DFT results

formula & case & theory & remark & IR intensity per cell from the dynamic dipole normal to the surface [km/mol] \\
\hline
α-cristobalite SiO2(101) surface with 4.9 single silanol groups per nm² & band of the wag of CH2 bonded to C and N (the higher in wavenumber of 2 such; one mode per cell) at the reacting site after the step O-H* + SiMe3(NEt2) → O-SiMe2(NEt2)* + CH4, 1.6 nm² cell & rev-vdW-DF2 & not checked against measurements; the product may have lower forms & 0.5 \\